DFT results

fluorine-on-oxygen substitutional defect in amorphous indium-gallium-zinc oxide (In:Ga:Zn molar ratio of 1:2:1), relative to half a molecule each of F2 and O2, electron chemical potential at the CBM, O site originally bonded to Ga at 1.82, 1.85 and 2.09 Å by DFT-HSE06 (remark: a learned potential made the glass; not checked against measurements; one site in one model; the ion has left its site, so it's more like an interstitial near a neutral vacancy) → energy of formation for charge state -1 -0.11 eV
W at the Σ7 (21-30)[0001] symmetric tilt grain boundary in hcp Ru, substituting for Ru 0.8 Å from the boundary plane, one solute atom per 0.61 nm² by DFT-r2SCAN (remark: this method missed its lab check) → segregation energy from substitutional solution in bulk ruthenium (negative when the solute is bound) -0.34 eV
rutile TiO2 with 2 Al for Ti and 1 O vacancy in 8 formula units, lowest arrangement found, (110) film clamped to the lattice of SnO2, space group P1, the ideal rutile cell's axes a ≤ b by r2SCAN+rVV10 (remark: not checked against measurements) → lattice constant a 4.486 Å, unit-cell edge length b 4.583 Å, c lattice parameter 3.201 Å, unit-cell volume per formula unit (V/Z) 32.84 Å3, maximum angular distortion of the unit cell from 90° 3.6 °
gas-phase silylation reaction Al(CH3)2Cl + SiH2Cl2 → Al(SiHCl2)(CH3)Cl + CH4 by transition-state theory with Eckart tunneling on r2SCAN-D4//ωB97X-D3(BJ) (remark: not checked against measurements) → log10 k at 100 °C (high-pressure limit, k in cm³ molecule⁻¹ s⁻¹) -30.3, log10 k at 200 °C (high-pressure limit, k in cm³ molecule⁻¹ s⁻¹) -27.1, log10 k at 300 °C (high-pressure limit, k in cm³ molecule⁻¹ s⁻¹) -24.9, log10 k at 400 °C (high-pressure limit, k in cm³ molecule⁻¹ s⁻¹) -23.4
Si(100)-(2×1), with one H on each dimer atom, reaction Si-H* + MoCp2H2 → Si-MoH2(C5H5)* + CpH (MoCp2H2 = bis(cyclopentadienyl)dihydridomolybdenum), 1.18 nm² cell, gas at 10 Pa by transition-state theory on HSE06-D3(BJ)//r2SCAN+rVV10 (remark: r2SCAN+rVV10 missed its lab check on sticking probabilities; a higher saddle may lie on the way; a lower path may exist; with estimated vibrations) → Arrhenius activation energy at 250 °C, relative to the adsorbed state 1.43 eV, log10(k/s⁻¹) from the adsorbed state at 250 °C -1.0, lg(k_rev/s⁻¹), T = 250 °C 9.1, log10 of the reaction probability at 250 °C -12.9
CHNH2(ads) → CHNH(ads) + H(ads) on Si-terminated PtSi(011) (axes b < a < c) by harmonic transition-state theory on rev-vdW-DF2 (remark: this method missed its lab check on barriers) → log₁₀ of the forward rate constant kf (s⁻¹) at 200 °C 5.5, log₁₀ of the forward rate constant kf (s⁻¹) at 300 °C 6.8, log₁₀ of the forward rate constant kf (s⁻¹) at 400 °C 7.7, log₁₀(k_−1/s⁻¹), reverse step, per site with θ = 1 for each reacting adsorbate, T = 300 °C 5.0
a-InGaZnO4 (cooling rate 270 K/ps), O atom (bonded to 2 Ga and 1 Zn; 3.17 Å from the defect) at interstitial H (charge -1; as H on metal; nearest metals Ga at 1.7 Å, Ga at 1.8 Å, Ga at 2.5 Å, In at 2.8 Å and Ga at 3.2 Å) by DFT-r2SCAN (remark: not checked against measurements; a learned potential made the glass; usually not the lowest form at this charge; includes a lasting rearrangement of the glass; without the cell's charged background, about 0.2 eV higher per unit of positive charge; with the core hole its sign may differ) → initial-state contribution to the O 1s binding energy shift from the average over O atoms in the defect-free film -0.64 eV, change in the atom's initial-state O 1s binding energy on introducing the defect -0.07 eV
electron-impact ion-pair formation from gas-phase GeCl(OH)3 giving Ge(OH)3⁺ and Cl⁻ by r2SCAN-D4//ωB97X-D3(BJ) (remark: not checked against measurements) → minimum energy thermochemically required for the reaction at 0 K 8.25 eV
polar orthorhombic (Pca21) HfO2 with Si on 6.25% of the cation sites, with the dopants filling adjacent cation planes in turn, normal to the polar phase's b axis, stress-free, Hf30Si2O64 cell, uniform polarization reversal with oxygen crossing the cation planes, through Pbcm by DFT-PBEsol (remark: the same calculation in r2SCAN+rVV10 missed its lab check; real films switch at far lower fields) → Ec,int from the path's maximum slope, forward direction 29.1 MV/cm, intrinsic coercive field from the maximum slope of the switching path, backward 19.6 MV/cm
cubic BAs, tungsten replacing boron, using elemental reference phases for the atomic chemical potentials by rev-vdW-DF2 with HSE06 band edges (remark: not checked against measurements) → formation energy ΔEf with the Fermi level at the center of the bandgap 5.28 eV, q minimizing the formation energy E_f(q) at EF = Eg/2 above the VBM 0.00 e
gas-phase dissociative ionization e⁻ + SeCl(NHMe) → Se(NHMe)⁺ + Cl + 2 e⁻ by CCSD(T)//ωB97X-D3(BJ) (remark: not checked against measurements) → minimum energy thermochemically required for the reaction at 0 K 10.51 eV
the reaction Al(CH3)2* + RhF6* → Al(CH3)2F* + RhF5* on Rh(111) by rev-vdW-DF2 (remark: this method missed its lab check; the saddle is only one stage's, and another may be higher; a lower minimum lies just before the saddle; DFT didn't follow the whole path; the top lies below the separated reactants or products) → transition-state energy relative to the separately adsorbed reactants -0.04 eV
the reaction MoO(C2H4)F3* → MoOF3* + C2H4* on Mo(110) by harmonic transition-state theory on RPBE//rev-vdW-DF2 → log₁₀ of the forward rate constant kf (s⁻¹) at 200 °C 10.0, log₁₀ of the forward rate constant kf (s⁻¹) at 300 °C 10.5, log₁₀ of the forward rate constant kf (s⁻¹) at 400 °C 10.8, log₁₀(k_−1/s⁻¹), reverse step, per site with θ = 1 for each reacting adsorbate, T = 300 °C 3.3
3rd TS for B-N cleavage with HF2⁻(aq) as the etching species and the B(OH)2-NHSiH3 cluster standing in for SiBN, 3 further explicit waters, etchant at 1 mol/L, associative path; at this point: B-N breaks by ωB97M-V/SMD//B3LYP-D4 → bond order (Wiberg) of the B–N linkage to the departing fragment 0.22, charge of the central B in Knizia's intrinsic atomic orbital scheme 0.97 e, partial charge on the leaving nitrogen from intrinsic atomic orbital analysis -0.96 e
H3PO4-assisted aqueous reaction Si(NHSiH3)(OSiH3)(OH)-OSiH3 + H2O (Si–O cleavage, Si oxynitride cluster model), with 3 extra explicit water molecules and 1 M etchant, via an associative route by r2SCAN-D4/SMD//B3LYP-D4 (remark: this method missed its lab check; the change with temperature is unreliable) → lg(k/s⁻¹) per bond from Eyring theory at 80 °C and c(etchant) = 1 mol/L -0.3, lg(k/s⁻¹) per bond from Eyring theory at 160 °C and c(etchant) = 1 mol/L 0.1
bixbyite In2O3 (Ia-3), Si on In's site next to a vacancy of O, charge +3, on the In site with 6 O at 2.13 to 2.23 Å by DFT-r2SCAN → mean Bader charge on 2 O atoms at 3.5 Å from the defect centre -1.26 e, Q_O (Bader, single atom at r = 3.8 Å from the defect centre) -1.28 e, Q_O (Bader, single atom at r = 4.1 Å from the defect centre) -1.27 e, Q_O (Bader, single atom at r = 4.2 Å from the defect centre) -1.27 e, Q_In (Bader, single atom at r = 4.4 Å from the defect centre) 1.94 e
clean m-HfO2(-111) surface with an adsorbed Ta_6 cluster, lowest-energy structure found, unreacted with the surface by DFT-PBEsol (remark: the same calculation in r2SCAN+rVV10 missed its lab check) → excess energy per atom relative to the bulk metal 2.21 eV, per-atom atomization energy of the supported cluster, to free atoms and the bare surface 6.72 eV, binding energy relative to separate adsorbed clusters of 3 and 3 atoms (positive if bound) 3.13 eV
bare α-quartz SiO2(0001), closed by siloxane bridges, recoil ejection of O from the surface, 10.5 eV O recoil perpendicular to and away from the surface, outermost site, 2 O–Si surface bonds, cell area 1.44 nm², 0 K, one run by r2SCAN molecular dynamics → perpendicular kinetic energy E⊥ of O at 4.93 fs 8.46 eV, perpendicular kinetic energy E⊥ of O at 10.93 fs 4.47 eV, perpendicular kinetic energy E⊥ of O at 20.11 fs 1.47 eV, perpendicular kinetic energy E⊥ of O at 33.93 fs 0.67 eV, perpendicular kinetic energy E⊥ of O at 54.65 fs 0.31 eV
vapor-phase conversion of MoF6 to Mo(CH3N(CH3)NH)F5 by protonolysis with (CH3)2NNH2 (byproduct HF) by ωB97X-D3(BJ) → ΔS_rxn at 298 K and 1 bar -24.0 J/(mol K), zero-point energy correction to the reaction enthalpy -5.0 kJ/mol
Co-doped Σ5 (310)[001] symmetric tilt grain boundary in fcc Cu, Cu-site substitution, solute areal density 4.95 nm⁻² by DFT-r2SCAN → minimum Co-Cu internuclear distance 2.58 Å, q_Bader(Co solute) 0.33 e, extra boundary-normal displacement of the grains compared with the clean boundary (positive = expansion) 0.02 Å, magnetic moment of the Co solute 1.97 μB
SiH2Cl on Si-terminated RhSi(011) (MnP prototype, axes b < a < c) by rev-vdW-DF2 (remark: some starts fell apart, so it may be short-lived) → shortest interfacial Si–Rh bond, adsorbate Si to surface Rh 2.31 Å, shortest interfacial H–Rh bond, adsorbate H to surface Rh 1.88 Å, shortest interfacial Cl–Si bond, adsorbate Cl to surface Si 2.46 Å, d_max(Si-H) within the adsorbate 1.61 Å, internal Si-Cl bond length of the adsorbate 2.23 Å
Ti2SnC MAX phase, at the r2SCAN equilibrium geometry by DFT-PBEsol → specific Sharvin conductance, (0001) plane 0.326 ×10¹⁵ S/m², specific Sharvin conductance, (10-10) plane 0.627 ×10¹⁵ S/m², specific Sharvin conductance, (11-20) plane 0.628 ×10¹⁵ S/m², specific Sharvin conductance, (10-11) plane 0.630 ×10¹⁵ S/m²
clean NiSi(010) surface (indexed in Pnma with b as the shortest axis), S atom (bonded to O and 2 Cl, and to Si of the surface) of intact adsorbed SOCl2, surface coverage 0.89 nm⁻² by r2SCAN+rVV10 (remark: the thin slab distorts; the surface is metastable, as it has a lower form; at best metastable, as a reacted form is lower) → d(S–O) 1.58 Å, shortest S-Cl bond distance 2.38 Å, max. S-Cl bond distance 2.41 Å, d(S–Si_surf) 2.52 Å, vertical offset Δz from the highest non-H atom of the pre-adsorption surface 2.1 Å
*Mo(NH2)Br3 → *Mo(HBr)(NH)Br2 on β-Mo2N(001) (Mo/N termination) by harmonic transition-state theory on RPBE//rev-vdW-DF2 → log₁₀ of the forward rate constant kf (s⁻¹) at 200 °C -12.4, log₁₀ of the forward rate constant kf (s⁻¹) at 300 °C -7.8, log₁₀ of the forward rate constant kf (s⁻¹) at 400 °C -4.5, log₁₀ of the backward rate constant kb (s⁻¹) at 300 °C 9.9
removal of H2O from gaseous YCl3(OH2) to leave YCl3 by r2SCAN-D4//ωB97X-D3(BJ) (remark: not checked against measurements) → dissociation energy at 0 K 1.17 eV
the gas-phase ion-pair formation e⁻ + V(O)Me2 → V(O)Me⁺ + CH3⁻ + e⁻ by PBE0-D3(BJ)//ωB97X-D3(BJ) (remark: not checked against measurements) → minimum energy thermochemically required for the reaction at 0 K 10.29 eV
clean TiN(100), etch step *Ti + *NH2 + HF(g) → *Ti-F + NH3(g) (HF turning NH2 into NH3; once the site has reacted with 2 HF), 1.16 nm² slab cell by RPBE//r2SCAN+rVV10 (remark: not checked against measurements; its electronic state is in doubt) → reaction energy from the separated reactants to the adsorbed products, before desorption -1.42 eV, energy change on desorption of the gaseous product 0.79 eV
gas-phase reaction LaF3 → LaF2 + F by a collision-limit estimate on CCSD(T)//PBE0-D3(BJ) (remark: not checked against measurements) → upper-limit estimate of log10(k∞ / s⁻¹) at T = 200 °C -53.9, upper-limit estimate of log10(k∞ / s⁻¹) at T = 300 °C -41.6, upper-limit estimate of log10(k∞ / s⁻¹) at T = 400 °C -32.9
Si dangling bond with threefold C back-bonding near the nitrided SiO2/4H-SiC interfaces on the polar c-plane faces, 0.7 Å into the 4H-SiC from interface 1, the Si face, (0001), of 4H-SiC against nitrided SiO2, total charge 0, reaction: Si• + H2 → Si-H + H by DFT-r2SCAN (remark: one path at one site in one model; a doubtful saddle; no saddle lies above both ends; the same calculation in HSE06 missed its lab check) → barrier for the forward reaction 0.60 eV
gaseous SnH3(vinyl)⁻, doublet, anion of: trihydrido(vinyl)tin by ωB97X-D3(BJ) (remark: the ion is at best metastable) → largest H–Sn–H bond angle 103 °
RuAl (#221), palladium replacing ruthenium by DFT-r2SCAN → q_Bader(Pd) -1.58 e, magnetic moment on the Pd atom 0.0 μB, relaxation volume 1.0 Å3, shortest palladium-aluminum distance 2.63 Å, shortest palladium-ruthenium distance 2.97 Å
gas-phase ion-pair formation e⁻ + Hf(vinyl)Cl3 → Hf(vinyl)Cl2⁺ + Cl⁻ + e⁻ by ωB97M-V//ωB97X-D3(BJ) (remark: not checked against measurements) → minimum energy thermochemically required for the reaction at 0 K 8.58 eV